OFR2 predicts that Pb2CdSeTe2 in I4/mmm (remark: doubtful: it includes the strain energy of another functional's geometry) has an E_f of -0.43 eV atom⁻¹.
r2SCAN gives NiWSb₂ in P6₃/mmc, no. 194 an E_f of 0.23 eV atom⁻¹.
SCAN+rVV10 gives Zr₂Ni₃Cu₃ in R32, no. 155 (remark: doubtful: it includes the strain energy of another functional's geometry) an E_f of -0.32 eV atom⁻¹.
r2SCAN predicts that CoAu₅In₂Bi₂ in P3m1, no. 156 has an E_f of 0.06 eV atom⁻¹.